DFT results

Formula  Space group  System  Functional  Remark  Electron work function [eV]
tetragonal ZrTiCoSi2(100) surface  No. 119  thickness t = 5.7 Å  r²SCAN  doubtful  4.1
TiW  Cmmm  (100) surface, 6.3 Å film  GGA-PBE  -  3.6